{"compound": "AlGa3S2Se4", "space_group": "Cm, no. 8", "method": "MACE-MPA-0 (machine-learned potential)", "shear modulus (Hill average) [GPa]": 10.75, "Young's modulus (Hill average) [GPa]": 28.36, "highest zone-centre vibration of the computed cell [cm⁻¹]": 446.2, "energy of mixing from Ga2SSe2 and Al2SSe2 in the I41md structure [meV/atom]": 0.967, "Poisson's ratio (Hill average)": 0.319, "longitudinal speed of sound in a polycrystal [km/s]": 3.360}
{"compound": "Mo8Al3B", "space_group": "P422, no. 89", "method": "r²SCAN", "formation energy [eV/atom]": -0.02}
{"compound": "TaAlB", "space_group": "Cmcm", "method": "r2SCAN+SOC", "density of states within about 0.2 eV of the Fermi level [states/eV per atom]": 0.314}
{"compound": "As2Se3", "space_group": "P-3m1, no. 164", "system": "+2.4% biaxial strain in the (0001) plane", "method": "rVV10", "remark": "without LO-TO splitting", "highest zone-center phonon frequency [cm-1]": 221}
{"compound": "BaCaMg2Au4Sn2", "space_group": "C222", "method": "r²SCAN", "volume [Å³/atom]": 24.3}
{"compound": "KNaLi2Be4P4", "space_group": "C2/m, no. 12", "method": "HSE12", "calculated band gap [eV]": 2.19}
{"compound": "TaGa2Al3", "space_group": "P-4m2, no. 115", "method": "r2SCAN+SOC", "formation energy [eV/atom]": -0.12}
{"compound": "LaLuCu2O2Se2", "space_group": "P4mm, no. 99", "system": "-2% biaxial strain in the (100) plane", "method": "GGA-PBEsol", "volume [Å³/atom]": 15.9}